DFT results

PBE0-1/3 run on Ti2RuNiBi2 (space group #122), +0.8% biaxial strain parallel to (001) finished: calculated VBM–CBM gap = 1.59 eV
DFT-PBEsol run on MgAuF5 (space group #2) finished: V/N = 13.8 A^3/atom
PET-OMat-S (machine-learned potential) run on PdPt2NiGe2 (space group #156) finished: V/N = 15.3 A^3/atom
DFT (r2SCAN) run on Ru2Ni6Si3Ge (space group Pm), -0.5% biaxial strain in the (100) plane finished: density of states within about 0.4 eV of the Fermi energy = 0.571 states/eV per atom, total energy per atom referenced to zero strain = 0.564 meV atom⁻¹, ⟨σ∥⟩ (tension positive) = -1.508 GPa
DFT-PBEsol run on Y4CoNi3Sn2 (space group #8), -1% biaxial strain parallel to (010) finished: density of states within about 0.2 eV of the Fermi energy = 0.671 states/eV per atom, total energy per atom referenced to zero strain = 1.762 meV atom⁻¹, ⟨σ∥⟩ (tension positive) = -1.437 GPa
DFT-PBEsol run on PrPtPdAl (space group P63mc) finished: density of states within about 0.2 eV of the Fermi energy = 2.140 states/eV per atom, spin polarisation near the Fermi level = 78.93 %, maximum local spin moment = 1.904 μ_B
DFT (r2SCAN) run on FeSbSe (space group #14), (001)-plane biaxial strain: +2.4%, cell clamped out of plane finished: mean nearest-neighbour (NN) spacing = 2.427 Å, shortest center-to-vertex distance in the Fe coordination polyhedron = 2.347 Å, first-shell Fe bond distance (max.) = 2.830 Å
optB88-vdW run on CaZrTi2O7 (space group C2) (remark: doubtful) finished: reciprocal of the direction-averaged inverse hole effective mass = 2.507 m_e
GFN1-xTB (tight binding) run on TiSSe (space group #24), ε_[010] = -1%, uniaxial (remark: doubtful: it relaxed to a cell whose proportions differ from the given one's by over 8%) finished: reciprocal of the direction-averaged inverse hole effective mass = 3.178 m_e, total energy per atom referenced to zero strain = 0.093 meV atom⁻¹, σ (uniaxial, tension positive) = -0.131 GPa
DFT (r2SCAN) run on La5SbBi4 (space group #87), ε_[001] = +2%, uniaxial finished: calculated VBM–CBM gap = 0.00 eV
DFT-PBEsol run on TiMnIrPt (space group #47) finished: frequency of the lowest Γ-point optical mode (negative values denote imaginary frequencies) = 107.1 1/cm
DFT-PBEsol run on post-aragonite CaCO3 (space group #59), pressurized to 4 GPa (remark: doubtful) finished: reciprocal of the direction-averaged inverse hole effective mass = 1.318 m_e
DFT (r2SCAN) run on TiSiO4 (space group #88), uniaxial strain ∥ [110]: +4.5%, transverse dimensions constant (remark: doubtful) finished: electron band mass = 3.93 m_e
GW (G₀W₀@r2SCAN) run on Cd3ZnS4 (space group R-3m) finished: calculated VBM–CBM gap = 1.07 eV
HSE12s run on BiSbSe3 (space group Cm) (remark: doubtful: it includes the strain energy of another functional's geometry) finished: energy relative to the P21/m ordering = -4.840 meV atom⁻¹
DFT (r2SCAN) run on RbIrSbO6 (space group P312) finished: maximum local spin moment = 1.519 μ_B